Simulation summary

compound	space group	case	method	mean nearest-neighbour distance [Å]	average of the 8 shortest interatomic distances from the Pd site [Å]
VRuPdSi3	Pmm2	on the lattice of VRuCoSi3	r²SCAN	2.371	2.409